4H-silicon carbide, substitutional iridium on the silicon site (IrSi), 4H polytype, hexagonal (h) Si site, charge +1 by HSE06 (remark: from a small supercell, whose images affect the defect strongly) -> distance between Ir and its 3 nearest C neighbours 1.97 Å, force constant k of the Ir–C stretch (3 nearest C atoms) 13.0 eV/Å², distance between Ir and its 4th closest C neighbour 2.00 Å, bond-stretching force constant k between Ir and its 4th closest C atom 12.7 eV/Å²